Simulation summary

[PBE] Sn2Pb2Se3S [No. 139] (remark: doubtful: it includes the strain energy of another functional's geometry): formation energy referenced to the P4/mmm phases of SnPbSe2 and SnPbS2 = 3.914 meV per atom